Within r2SCAN+SOC, a neutral Vac_Mg center (site 3 of 5) in ordered Mg₇In₀.₅Ga₀.₅ (space group P4/mmm) (64-atom simulation cell, with respect to the elemental phases) (remark: doubtful: it includes the strain energy of another functional's geometry) is found to have a formation energy of 0.52 eV.
Within hybrid DFT (HSE06), a neutral Vac_O center (site 2 of 4) in Ge₃PO₄F₃ (space group P1) (33-atom simulation cell, with respect to the elemental phases) is found to have a formation energy of 4.12 eV.
A neutral Vac_O center in Ti₅Ge₃O (space group P6₃/mcm) (36-atom simulation cell, with respect to the elemental phases) was studied in DFT-PBEsol, where its formation energy equals 4.82 eV.
Within N12, a neutral Vac_O center (site 3 of 3) in double perovskite NaLa₂IrO₆ (40-atom simulation cell, with respect to the elemental phases) (remark: doubtful: it includes the strain energy of another functional's geometry) is found to have a formation energy of 3.59 eV.
A neutral Pt vacancy (site 3 of 4) in Pt2GeSi (space group Pmc21) (32-atom cell, from the pure elements) was studied in r2SCAN+SOC (remark: doubtful: it includes the strain energy of another functional's geometry), where its formation energy equals 1.58 eV.
Within DFT-PBEsol, a neutral Au-on-Sn antisite (next to 2 Sn) in Sr3AuSn3 (space group P-1) (28-atom cell, from the pure elements) is found to have a formation energy of 0.43 eV.
A neutral In_Ta center in TaFe₄In (space group F4̄3m) (24-atom simulation cell, with respect to the elemental phases) was studied in SevenNet-l3i5 (machine-learned potential), where its formation energy equals 1.38 eV.
A neutral Vac_Zn center in ordered Mg₀.₂Zn₀.₈ (space group C2/m) (supercell of 30 atoms, under zinc-rich conditions) was studied in PET-OMAD-S (machine-learned potential), where its formation energy equals 0.42 eV.
Within DFT-PBEsol, a neutral Vac_Ba center (6-fold site) in Ba₄NiO₆ (space group R3̄c) (44-atom simulation cell, with respect to the elemental phases) (remark: doubtful) is found to have a formation energy of 6.08 eV.
A neutral Zn vacancy (site 1 of 2) in Cd3Hg3Zn2Se8 (space group Cmm2) (32-atom cell, from the pure elements) was studied in PET-OMat-S (machine-learned potential), where its formation energy equals 2.79 eV.
Within rVV10, a neutral Vac_S center (site 1 of 5) in ordered HfS₁.₂₅Te₀.₇₅ (space group Pm) (24-atom simulation cell, with respect to the elemental phases) is found to have a formation energy of 4.25 eV.
Within DFT (LDA), a neutral Ag vacancy in Mg2NiAg (space group Fm-3m) (32-atom cell, from the pure elements) is found to have a formation energy of 0.68 eV.
Within MS1, a neutral Cdᵢ center in cadmium polonide (CdPo) (space group F4̄3m) (supercell of 32 atoms, under cadmium-rich conditions) (remark: doubtful: it includes the strain energy of another functional's geometry) is found to have a formation energy of 1.34 eV.
A neutral Al_As center (next to 1 Al, 1 Ga and 2 In) in In₂GaAl₃As₆ (space group P31m) (36-atom simulation cell, with respect to the elemental phases) was studied in r2SCAN+rVV10 (remark: doubtful: it includes the strain energy of another functional's geometry), where its formation energy equals 2.94 eV.
A neutral Nᵢ center in Zr₃Pt₂PdZn₃ (space group P31m) (27-atom simulation cell, with respect to the elemental phases) was studied in PET-OMAD-S (machine-learned potential), where its formation energy equals -0.55 eV.
A neutral Cu interstitial in Ga6SbAs5 (space group P31m) (36-atom cell, from the pure elements) was studied in DFT (LDA) (remark: doubtful: it includes the strain energy of another functional's geometry), where its formation energy equals 1.50 eV.